| Formula | Symmetry | Case | Functional | Remark | Result |
|---|---|---|---|---|---|
| Ir2Co3Ag | P3m1 | (11-20) surface, 6.6 Å film | DFT (PBEsol) | - | mean distance to the closest neighbouring atom 2.438 angstrom; distance between the top and bottom atomic planes of the slab 5.785 angstrom; shortest interatomic distance 2.301 angstrom |
| Cd2Hg2SSe3 | Pm | Cl substituting for Se (site 1 of 3), 1 in 12 | r2SCAN meta-GGA | - | theoretical maximum bandgap in the neighbourhood of the Fermi energy 0.288 eV; theoretical gap between the highest occupied and lowest unoccupied levels 0.000 eV |
| K₂Ag₂GeSe₄ | Fddd | - | rSCAN | - | theoretical E_g^dir 1.587 eV |
| Nb₃W(0001) | R3̄m | 5.6 Å slab | DFT (PBEsol) | doubtful | density of states within about 0.2 eV of the Fermi energy 0.986 states/eV per atom |
| HgBiAs(112̄0) | P3m1 | 8.2 Å slab | HISS+SOC | - | theoretical E_g^dir 0.965 eV |
| SrCa₂N₂ | P3̄m1 | Si_N, on 1 of 12 sublattice sites | HSE06 hybrid DFT | - | net spin magnetization integrated over the cell 1 Bohr magnetons; largest atomic spin magnetic moment 0.217 Bohr magnetons |
| Hf2V2C3 | C2/m | (001) surface, 14.9 Å film | HSE06 hybrid DFT | doubtful: it includes the strain energy of another functional's geometry | specific surface energy 2.15 J m⁻² |
| SrYIr4 | F-43m | La substituting for Sr, 1 in 4 | BLYP | - | density of states within about 0.4 eV of the Fermi energy 0.753 states/eV per atom |
| NaLa₂FeO₆ | R3̄ | neutral Fe_La, supercell size: 30 atoms, reference: pure elements | r2SCAN meta-GGA | - | formation energy 6.85 eV |
| Hf2ZrTiSe8 | P2/m | V substituting for Hf, 1 in 6 | r2SCAN+rVV10 | doubtful: the moment doesn't fit the electron count, so bands are partly filled on this k-mesh | net spin magnetization integrated over the cell 1.464 Bohr magnetons; largest atomic spin magnetic moment 1.577 Bohr magnetons |
| Ti6C3N2 | C2/m | - | DFT (PBEsol) | - | enthalpy of formation -1.35 eV/atom |
| Rh₂ZnSn₄(101̄1) | R3̄m | 7.4 Å slab | HSE12s | - | theoretical energy gap 0.00 eV |
| GeP | R3̄m | 2D form, 2 monolayers | DFT-LDA | - | electron affinity χ 4.71 eV |
| Mo3VSe7Te | Cm | sheet, 1 layer | r2SCAN+D3(BJ)-ATM | doubtful | workfunction 5.57 eV |
| Ge3Si13 | Pmm2 | neutral Si-on-Ge antisite (site 3 of 3), 32-atom cell, Ge-rich | r2SCAN meta-GGA | doubtful: it includes the strain energy of another functional's geometry | formation energy -0.05 eV |
| Ca₃Pd₂Au(110) | P4/mmm | 4.9 Å slab | HSE06 hybrid DFT | - | workfunction 2.63 eV |
| MnFe4 | R-3m | (0001) surface, 8.0 Å film | DFT (PBEsol) | - | mean distance to the closest neighbouring atom 2.315 angstrom; distance between the top and bottom atomic planes of the slab 6.939 angstrom; shortest interatomic distance 2.298 angstrom |
| CsCl-type RuAl | - | Sb_Al, x_Sb = 12.5% | DFT-LDA | doubtful | density of states within about 0.4 eV of the Fermi energy 0.611 states/eV per atom |
| Sn₃Ge₂Si₃ | Pmm2 | neutral Si_Sn (site 2 of 3), supercell size: 32 atoms, reference: pure elements | r2SCAN meta-GGA | - | formation energy -0.04 eV |
| CdHg₃Mg₂O₆ | P1 | - | r2SCAN meta-GGA | doubtful: the gap is so narrow that the bands may be inverted | direction-averaged hole mass m_h (harmonic mean) 0.324 m₀ |
| Ge₈S₃Se₅ | P1 | - | PBE0 | - | theoretical maximum bandgap in the neighbourhood of the Fermi energy 2.214 eV; theoretical gap between the highest occupied and lowest unoccupied levels 2.214 eV |
| Cd₂ZnWO₆ | P2₁/c | - | HSE06 hybrid DFT | - | theoretical E_g^dir 4.037 eV |
| CoNi₂B(110) | Cmcm | 7.8 Å slab | r2SCAN meta-GGA | - | density of states within about 0.2 eV of the Fermi energy 0.652 states/eV per atom; spin polarisation of the electronic states near the Fermi level -40.30 %; largest atomic spin magnetic moment 1.924 Bohr magnetons |
| La₆Sn₂Te₃S | P1̄ | Sr_La (next to 2 S, 1 Sn and 3 Te), on 1 of 18 sublattice sites | DFT (PBEsol) | - | density of states within about 0.4 eV of the Fermi energy 0.417 states/eV per atom |